Computed values

F/C54-TiSi2(131) (atomic adlayer, Si/Ti-terminated surface, a < b < c), slab cell with a surface area of 1.11 nm² by optB88-vdW//rev-vdW-DF2 (remark: not checked against measurements) -> average formation energy per adsorbed species at 12.7 per square nanometre, relative to F2 in the gas phase -3.92 eV
layer of Al adatoms on the (110) surface of Mo, slab cell with a surface area of 1.12 nm² by RPBE//rev-vdW-DF2 (remark: not checked against measurements; lies above a mixture of thinner and denser layers in rev-vdW-DF2) -> average formation energy per adsorbed species at 3.6 per square nanometre, referred to solid aluminum -0.64 eV, average formation energy per adsorbed species at 5.3 per square nanometre, referred to solid aluminum -0.68 eV, average formation energy per adsorbed species at 7.1 per square nanometre, referred to solid aluminum -0.73 eV, average formation energy per adsorbed species at 8.9 per square nanometre, referred to solid aluminum -0.74 eV